Simulation summary

Q: What does HSE06 on r2SCAN geometries give for an O atom (neighbours Ga at 1.86 Å (which has 5 O), Zn at 2.01 Å (4 O), In at 2.19 Å (6 O), In at 2.52 Å (6 O); 2.33 Å from the defect) at interstitial H (charge 0; as H on metal; nearest metals Zn at 1.8 Å, In at 2.0 Å, In at 2.7 Å, Zn at 2.9 Å and Zn at 3.6 Å) in amorphous multicomponent oxide with In, Ga and Zn cations in a mole ratio of 5:1:3 (remark: a learned potential made the glass; the structure isn't a minimum in HSE06; this form is never the stable one in HSE06)?
A: The s-orbital spin population in the atom's PAW sphere is 0.004 electrons and the p component of the local spin magnetization in the PAW sphere is 0.085 electrons.

Task: estimate the DFT (r2SCAN) result for an In atom (neighbours O at 2.08, 2.11, 2.12, 2.19 and 2.19 Å; nearest metal Ga at 2.97 Å; 2.96 Å from the defect) at an O vacancy (charge +1; the missing O was bonded to 1 In and 2 Ga; nearest metals Ga at 1.8 Å, In at 1.9 Å, Ga at 2.9 Å, In at 3.0 Å and Zn at 3.3 Å) in amorphous multicomponent oxide with In, Ga and Zn cations in a mole ratio of 4:2:3 (remark: a learned potential made the glass; this form is never the stable one in HSE06).
Answer: s-orbital spin population in the atom's PAW sphere -0.002 electrons, p component of the local spin magnetization in the PAW sphere -0.003 electrons and l = 2 spin population in the atom's PAW augmentation sphere 0.000 electrons

Task: estimate the LAK on r2SCAN geometries result for an O atom (neighbours Ga at 1.89 Å (which has 3 O), Ga at 1.91 Å (4 O), Zn at 2.07 Å (4 O), In at 2.48 Å (6 O); 3.22 Å from the defect) at an O vacancy (charge +1; the missing O was bonded to 2 Ga and 1 Zn; nearest metals Ga at 1.7 Å, Zn at 2.9 Å, Ga at 3.0 Å, Ga at 3.1 Å and Ga at 3.3 Å) in amorphous multicomponent oxide with In, Ga and Zn cations in a mole ratio of 1:3:2 (remark: a learned potential made the glass; this form is never the stable one in HSE06).
Answer: s-orbital spin population in the atom's PAW sphere 0.006 electrons and p component of the local spin magnetization in the PAW sphere 0.049 electrons

Q: What does LAK on r2SCAN geometries give for an In atom (neighbours O at 2.14, 2.14, 2.21 and 2.27 Å; nearest metal In at 3.40 Å; 2.09 Å from the defect) with the most spin in its sphere at an O vacancy holding two H (charge +1; as H2; the missing O was bonded to 2 In and 2 Zn; nearest metals In at 2.1 Å, Zn at 2.3 Å, In at 2.6 Å, Zn at 3.0 Å and Ga at 3.4 Å) in amorphous multicomponent oxide with In, Ga and Zn cations in a mole ratio of 1:1:2 (remark: a learned potential made the glass; it may ionize in a larger cell; this form is never the stable one in HSE06)?
A: The s-orbital spin population in the atom's PAW sphere is 0.183 electrons, the p component of the local spin magnetization in the PAW sphere is 0.084 electrons and the l = 2 spin population in the atom's PAW augmentation sphere is 0.003 electrons.

Task: estimate the DFT (r2SCAN) result for a Zn atom (neighbours O at 1.98, 2.03, 2.05 and 2.09 Å; H at 1.78 Å; nearest metal Zn at 2.85 Å; 1.78 Å from the defect) at interstitial H (charge 0; as H on metal; nearest metals Zn at 1.8 Å, In at 2.2 Å, In at 3.0 Å, Zn at 3.1 Å and Zn at 3.3 Å) in low-density non-crystalline InGaZnO₄ (mass density 5.53 g/cm³) (remark: a learned potential made the glass; the structure isn't a minimum in HSE06; this form is never the stable one in HSE06).
Answer: s-orbital spin population in the atom's PAW sphere -0.009 electrons, p component of the local spin magnetization in the PAW sphere -0.001 electrons and l = 2 spin population in the atom's PAW augmentation sphere 0.052 electrons

Task: estimate the DFT (r2SCAN) result for an O atom (neighbours Ga at 1.84 Å (which has 3 O), Zn at 2.00 Å (4 O), Zn at 2.03 Å (4 O), Zn at 2.20 Å (4 O); 2.6 Å from the defect) at an O vacancy (charge +1; the missing O was bonded to 1 In, 1 Ga and 2 Zn; nearest metals Ga at 1.7 Å, Zn at 2.3 Å, In at 2.4 Å, Zn at 2.5 Å and Zn at 3.3 Å) in amorphous multicomponent oxide with In, Ga and Zn cations in a mole ratio of 4:1:1 (remark: a learned potential made the glass; it may ionize in a larger cell; this form is never the stable one in HSE06).
Answer: s-orbital spin population in the atom's PAW sphere 0.006 electrons and p component of the local spin magnetization in the PAW sphere 0.046 electrons

Q: What does DFT (r2SCAN) give for a Ga atom (neighbours O at 1.84, 1.86, 1.87 and 1.89 Å; nearest metal Ga at 3.08 Å; 4.4 Å from the defect) at an O vacancy (charge +1; the missing O was bonded to 1 In and 2 Ga; nearest metals Ga at 1.6 Å, Ga at 1.7 Å, In at 2.6 Å, Ga at 3.3 Å and In at 3.7 Å) in amorphous oxide of In and Ga in the atomic ratio 1:5 (remark: a learned potential made the glass; this form is never the stable one in HSE06)?
A: The s-orbital spin population in the atom's PAW sphere is 0.005 electrons, the p component of the local spin magnetization in the PAW sphere is 0.005 electrons and the l = 2 spin population in the atom's PAW augmentation sphere is 0.001 electrons.

Task: estimate the LAK on r2SCAN geometries result for an O atom (neighbours In at 2.15 Å (which has 4 O), In at 2.17 Å (5 O), In at 2.23 Å (4 O); 4.99 Å from the defect) with the most spin in its sphere at an O vacancy (charge +1; the missing O was bonded to 2 In and 2 Zn; nearest metals Zn at 2.1 Å, Zn at 2.2 Å, In at 2.3 Å, In at 2.6 Å and Zn at 3.3 Å) in amorphous oxide of In and Zn in the atomic ratio 1:2 (remark: a learned potential made the glass; it may ionize in a larger cell; this form is never the stable one in HSE06).
Answer: s-orbital spin population in the atom's PAW sphere 0.013 electrons and p component of the local spin magnetization in the PAW sphere 0.138 electrons

Q: What does DFT (r2SCAN) give for a Ga atom (neighbours O at 1.83, 1.88, 2.03 and 2.14 Å; nearest metal In at 3.02 Å; 1.83 Å from the defect) at an O vacancy (charge +1; the missing O was bonded to 2 In and 1 Ga; nearest metals Ga at 1.8 Å, In at 2.0 Å, In at 2.9 Å, In at 3.3 Å and Zn at 3.3 Å) in amorphous multicomponent oxide with In, Ga and Zn cations in a mole ratio of 3:1:1 (remark: a learned potential made the glass; this form is never the stable one in HSE06)?
A: The s-orbital spin population in the atom's PAW sphere is 0.052 electrons, the p component of the local spin magnetization in the PAW sphere is 0.053 electrons and the l = 2 spin population in the atom's PAW augmentation sphere is 0.006 electrons.

Task: estimate the HSE06 on r2SCAN geometries result for an O atom (neighbours Zn at 1.91 Å (which has 4 O), Zn at 1.91 Å (4 O), In at 2.07 Å (6 O); H at 2.29 Å; 2.29 Å from the defect) at interstitial H (charge 0; as H on metal; nearest metals Zn at 1.8 Å, In at 2.0 Å, Zn at 2.8 Å, Zn at 2.9 Å and Zn at 3.0 Å) in amorphous oxide of In and Zn in the atomic ratio 1:5 (remark: a learned potential made the glass; the structure isn't a minimum in HSE06; this form is never the stable one in HSE06).
Answer: s-orbital spin population in the atom's PAW sphere 0.005 electrons and p component of the local spin magnetization in the PAW sphere 0.124 electrons

Task: estimate the LAK on r2SCAN geometries result for an O atom (neighbours Ga at 1.85 Å (which has 4 O), Ga at 1.90 Å (3 O), Zn at 1.94 Å (5 O); 3.06 Å from the defect) at an O vacancy (charge +1; the missing O was bonded to 1 Ga and 3 Zn; nearest metals Ga at 2.0 Å, Zn at 2.2 Å, Zn at 2.3 Å, Zn at 2.7 Å and Zn at 3.3 Å) in amorphous oxide of Ga and Zn in the atomic ratio 1:2 (remark: a learned potential made the glass; this form is never the stable one in HSE06).
Answer: s-orbital spin population in the atom's PAW sphere 0.007 electrons and p component of the local spin magnetization in the PAW sphere 0.048 electrons

Task: estimate the DFT (r2SCAN) result for an In atom (neighbours O at 2.10, 2.11, 2.12, 2.16 and 2.22 Å; nearest metal Ga at 3.08 Å; 2.45 Å from the defect) at an O vacancy (charge +1; the missing O was bonded to 2 In, 1 Ga and 1 Zn; nearest metals Ga at 1.8 Å, In at 2.3 Å, In at 2.4 Å, Zn at 2.5 Å and Ga at 3.2 Å) in amorphous In-Ga-Zn oxide (In:Ga:Zn = 2:1:3) (remark: a learned potential made the glass; it may ionize in a larger cell; this form is never the stable one in HSE06).
Answer: s-orbital spin population in the atom's PAW sphere 0.009 electrons, p component of the local spin magnetization in the PAW sphere 0.006 electrons and l = 2 spin population in the atom's PAW augmentation sphere 0.003 electrons

Q: What does DFT (r2SCAN) give for an In atom (neighbours O at 2.11, 2.18, 2.19 and 2.27 Å; nearest metal Zn at 3.01 Å; 2.17 Å from the defect) with the most spin in its sphere at an O vacancy (charge +1; the missing O was bonded to 2 In and 1 Zn; nearest metals Zn at 1.8 Å, In at 2.2 Å, In at 2.3 Å, Zn at 3.2 Å and Zn at 3.3 Å) in amorphous oxide of In and Zn in the atomic ratio 1:3 (remark: a learned potential made the glass; it may ionize in a larger cell; this form is never the stable one in HSE06)?
A: The s-orbital spin population in the atom's PAW sphere is 0.111 electrons, the p component of the local spin magnetization in the PAW sphere is 0.066 electrons and the l = 2 spin population in the atom's PAW augmentation sphere is 0.002 electrons.

Q: What does DFT (r2SCAN) give for an O atom (neighbours Zn at 1.95 Å (which has 4 O), In at 2.09 Å (5 O), In at 2.11 Å (5 O); 2.64 Å from the defect) at an O vacancy (charge +1; the missing O was bonded to 2 In and 1 Zn; nearest metals In at 1.9 Å, In at 2.0 Å, Zn at 2.1 Å, Zn at 3.4 Å and Zn at 3.4 Å) in amorphous oxide of In and Zn in the atomic ratio 1:1 (remark: a learned potential made the glass; it may ionize in a larger cell; this form is never the stable one in HSE06)?
A: The s-orbital spin population in the atom's PAW sphere is 0.006 electrons and the p component of the local spin magnetization in the PAW sphere is 0.032 electrons.

Task: estimate the LAK on r2SCAN geometries result for an O atom (neighbours In at 2.12 Å (which has 4 O), In at 2.19 Å (5 O), In at 2.27 Å (7 O), In at 2.28 Å (5 O); 2.64 Å from the defect) at an O vacancy (charge +1; the missing O was bonded to 2 In and 1 Ga; nearest metals Ga at 2.0 Å, In at 2.1 Å, In at 2.2 Å, Ga at 3.7 Å and In at 3.7 Å) in amorphous oxide of In and Ga in the atomic ratio 1:1 (remark: a learned potential made the glass; this form is never the stable one in HSE06).
Answer: s-orbital spin population in the atom's PAW sphere 0.008 electrons and p component of the local spin magnetization in the PAW sphere 0.066 electrons

Task: estimate the LAK on r2SCAN geometries result for an O atom (neighbours Ga at 1.92 Å (which has 4 O), Zn at 2.00 Å (4 O), In at 2.14 Å (4 O), Zn at 2.24 Å (5 O); 2.98 Å from the defect) at an O vacancy (charge +1; the missing O was bonded to 3 In and 1 Zn; nearest metals In at 1.9 Å, Zn at 2.2 Å, In at 2.3 Å, In at 2.4 Å and Ga at 3.3 Å) in amorphous In-Ga-Zn oxide (In:Ga:Zn = 2:1:1) (remark: a learned potential made the glass; this form is never the stable one in HSE06).
Answer: s-orbital spin population in the atom's PAW sphere 0.006 electrons and p component of the local spin magnetization in the PAW sphere 0.079 electrons

Task: estimate the HSE06 on r2SCAN geometries result for an In atom (neighbours O at 2.07, 2.08, 2.11, 2.14 and 2.19 Å; nearest metal Ga at 3.14 Å; 5.97 Å from the defect) at an O vacancy holding one H (charge 0; as H on metal; the missing O was bonded to 1 In and 2 Ga; nearest metals In at 2.0 Å, Zn at 2.2 Å, In at 3.1 Å, Ga at 3.2 Å and Ga at 3.2 Å) in amorphous multicomponent oxide with In, Ga and Zn cations in a mole ratio of 2:3:1 (remark: a learned potential made the glass; this form is never the stable one in HSE06).
Answer: s-orbital spin population in the atom's PAW sphere 0.001 electrons, p component of the local spin magnetization in the PAW sphere -0.001 electrons and l = 2 spin population in the atom's PAW augmentation sphere 0.000 electrons

Task: estimate the LAK on r2SCAN geometries result for a Ga atom (neighbours O at 1.86, 1.88 and 1.91 Å; nearest metal Zn at 2.81 Å; 1.92 Å from the defect) with the most spin in its sphere at an O vacancy (charge +1; the missing O was bonded to 2 Ga and 1 Zn; nearest metals Ga at 1.9 Å, Zn at 2.3 Å, Ga at 2.4 Å, Ga at 2.9 Å and Ga at 3.3 Å) in amorphous oxide of Ga and Zn in the atomic ratio 2:1 (remark: a learned potential made the glass; this form is never the stable one in HSE06).
Answer: s-orbital spin population in the atom's PAW sphere 0.136 electrons, p component of the local spin magnetization in the PAW sphere 0.109 electrons and l = 2 spin population in the atom's PAW augmentation sphere 0.004 electrons

Task: estimate the DFT (r2SCAN) result for an In atom (neighbours O at 2.05, 2.13, 2.20 and 2.23 Å; nearest metal Zn at 2.82 Å; 2.13 Å from the defect) with the most spin in its sphere at an O vacancy holding one H (charge 0; as H on metal; the missing O was bonded to 2 In and 1 Zn; nearest metals Zn at 1.8 Å, In at 2.1 Å, In at 2.4 Å, Zn at 2.9 Å and Ga at 3.6 Å) in amorphous multicomponent oxide with In, Ga and Zn cations in a mole ratio of 2:1:2 (remark: a learned potential made the glass; this form is never the stable one in HSE06).
Answer: s-orbital spin population in the atom's PAW sphere 0.096 electrons, p component of the local spin magnetization in the PAW sphere 0.085 electrons and l = 2 spin population in the atom's PAW augmentation sphere 0.009 electrons

Task: estimate the LAK on r2SCAN geometries result for a Ga atom (neighbours O at 1.82, 1.82, 1.89 and 1.92 Å; nearest metal Ga at 2.87 Å; 3.89 Å from the defect) at an O vacancy (charge +1; the missing O was bonded to 3 Ga; nearest metals Ga at 1.9 Å, Ga at 2.0 Å, Ga at 2.2 Å, Ga at 3.1 Å and Ga at 3.3 Å) in amorphous-phase Ga₂O₃ (remark: a learned potential made the glass; this form is never the stable one in HSE06).
Answer: s-orbital spin population in the atom's PAW sphere 0.003 electrons, p component of the local spin magnetization in the PAW sphere 0.003 electrons and l = 2 spin population in the atom's PAW augmentation sphere 0.001 electrons

Task: estimate the LAK on r2SCAN geometries result for a Zn atom (neighbours O at 1.87, 1.91 and 2.07 Å; nearest metal Ga at 2.79 Å; 1.74 Å from the defect) at an O vacancy (charge +1; the missing O was bonded to 1 In, 1 Ga and 1 Zn; nearest metals Zn at 1.7 Å, Ga at 1.9 Å, In at 2.7 Å, Zn at 3.3 Å and Zn at 3.3 Å) in amorphous multicomponent oxide with In, Ga and Zn cations in a mole ratio of 5:1:6 (remark: a learned potential made the glass; it may ionize in a larger cell; this form is never the stable one in HSE06).
Answer: s-orbital spin population in the atom's PAW sphere 0.028 electrons, p component of the local spin magnetization in the PAW sphere 0.043 electrons and l = 2 spin population in the atom's PAW augmentation sphere 0.015 electrons

Task: estimate the LAK on r2SCAN geometries result for an O atom (neighbours In at 2.08 Å (which has 5 O), In at 2.13 Å (4 O), In at 2.23 Å (6 O); 3.17 Å from the defect) at an O vacancy (charge +1; the missing O was bonded to 1 In and 2 Ga; nearest metals Ga at 1.7 Å, In at 2.1 Å, Ga at 2.5 Å, In at 3.1 Å and Ga at 3.6 Å) in amorphous oxide of In and Ga in the atomic ratio 1:2 (remark: a learned potential made the glass; this form is never the stable one in HSE06).
Answer: s-orbital spin population in the atom's PAW sphere 0.003 electrons and p component of the local spin magnetization in the PAW sphere 0.048 electrons

Task: estimate the HSE06 on r2SCAN geometries result for an H atom (neighbours Zn at 1.77 Å (which has 3 O), Zn at 1.87 Å (4 O); nearest O at 2.51 and 2.60 Å) with the most spin in its sphere at interstitial H (charge 0; as H on metal; nearest metals Zn at 1.8 Å, Zn at 1.9 Å, Zn at 3.0 Å, Ga at 3.2 Å and Zn at 3.3 Å) in amorphous oxide of Ga and Zn in the atomic ratio 1:1 (remark: a learned potential made the glass; the structure isn't a minimum in HSE06; this form is never the stable one in HSE06).
Answer: s-orbital spin population in the atom's PAW sphere 0.234 electrons

Q: What does LAK on r2SCAN geometries give for a Ga atom (neighbours O at 1.85, 1.91 and 1.92 Å; nearest metal Ga at 3.11 Å; 1.71 Å from the defect) with the most spin in its sphere at an O vacancy (charge +1; the missing O was bonded to 1 In, 2 Ga and 1 Zn; nearest metals Ga at 1.7 Å, Zn at 2.2 Å, In at 2.6 Å, Ga at 2.8 Å and Ga at 3.1 Å) in amorphous multicomponent oxide with In, Ga and Zn cations in a mole ratio of 1:3:6 (remark: a learned potential made the glass; this form is never the stable one in HSE06)?
A: The s-orbital spin population in the atom's PAW sphere is 0.120 electrons, the p component of the local spin magnetization in the PAW sphere is 0.091 electrons and the l = 2 spin population in the atom's PAW augmentation sphere is 0.004 electrons.